Simulation summary

gas-phase reaction CaBr2 → CaBr + Br
functional: a collision-limit estimate on CCSD(T)//PBE0-D3(BJ)
remark: not checked against measurements
log10 of an upper bound on the high-pressure rate constant in s⁻¹ (200 °C): -30.4
log10 of an upper bound on the high-pressure rate constant in s⁻¹ (300 °C): -22.2
log10 of an upper bound on the high-pressure rate constant in s⁻¹ (400 °C): -16.5